Ge<sub>6</sub>Si<sub>3</sub>C in I-4m2, tetragonal / LDA / density of states within about 0.4 eV of the Fermi level 0.065 states/eV per atom
KUO3 in Pm-3m / PBEsol / net magnetic moment 0.20 μB per atom
WZn<sub>6</sub> intermetallic in Fm-3m, cubic, neutral Zn-on-W antisite (ZnW), 28-atom supercell, Zn-rich conditions / PBEsol / formation energy 1.28 eV
Ca<sub>3</sub>IrSn<sub>3</sub> intermetallic in C2/m, monoclinic, (001)-oriented surface, 14.3 Å slab / HSE06 (remark: doubtful: it includes the strain energy of another functional's geometry) / surface energy 0.75 J/m²
SrMgZnGe2 in I-4m2 / LDA (remark: doubtful: it includes the strain energy of another functional's geometry) / formation energy -0.45 eV per atom
FeCo<sub>2</sub> intermetallic in C2/m, monoclinic, (001)-oriented surface, 15.8 Å slab / HSE06 / net magnetic moment 2.28 μB per atom
potassium copper selenide KCuSe in P6<sub>3</sub>/mmc, hexagonal, P-for-Se substitution (PSe), on 1 of 8 sublattice sites / HSE06 / calculated gap between filled and empty levels 0.000 eV
vanadium zinc nitride V<sub>2</sub>ZnN in R-3m, rhombohedral, (11-20)-oriented surface, 4.3 Å slab / PBEsol+DMFT / largest lasting moment of a d shell in the paramagnet 0.287 μB / largest instantaneous moment of a d shell 1.870 μB / mass enhancement of the quasiparticles 1.316
Ca2IrCuN in P4/mmm, Ru substituting for Ir, 1 in 6 / optB88-vdW (remark: doubtful: it includes the strain energy of another functional's geometry) / substitution energy 0.61 eV
vanadium selenide V<sub>2</sub>Se<sub>3</sub> in C2/m, monoclinic, neutral vacancy on the vanadium sublattice (v<sub>V</sub>) (7-fold site), 30-atom supercell, V-rich conditions / r²SCAN (remark: doubtful: it includes the strain energy of another functional's geometry) / formation energy 2.31 eV
monoclinic O₈P₂SrTi in C2/c, Cl_O (site 4 of 4), 3.12% Cl / r²SCAN / calculated widest gap near the Fermi level 2.869 eV / calculated gap between filled and empty levels 0.000 eV [lab value: undoped O8P2SrTi (phase not stated): optical gap = 3.6 eV (UV absorption edge, UV-Vis absorption)]
MnFe2CoNi6 in P21/m / PET-OMat-S (machine-learned potential) / volume 11.2 Å³ per atom
NiCu<sub>2</sub>Al<sub>2</sub> intermetallic, (0001)-oriented film, thickness ≈ 10 Å, indices referred to the ordered cell, Mg substituted for the outermost Al / HSE06 (remark: doubtful) / work function 4.15 eV
TiNbMo4Ru2 in R-3m / PBEsol / density of states within about 0.2 eV of the Fermi level 1.086 states/eV per atom
3R-WS2 in R3m, sheet, 4 layers / rev-vdW-DF2 / cleavage energy 0.41 J/m²
cesium osmium oxide Cs<sub>3</sub>OsO<sub>4</sub> in I4/mmm, tetragonal, neutral vacancy on the Cs sublattice (VCs) (8-fold site), 32-atom supercell, referenced to the pure elements / MACE-MPA-0 (machine-learned potential) / formation energy 1.30 eV